First-principles data

| Formula | Symmetry | Functional | Largest atomic magnetic moment [μB] | J_s [T] | Unsigned degree of spin polarisation at E_F [%] | Energy by which FM order is favored over the best competing order [meV per magnetic atom] |
|---|---|---|---|---|---|---|
| Li6CuO2(O2)4 | Cm | PBE | 0.34 | 0.08 | 25 | -1 |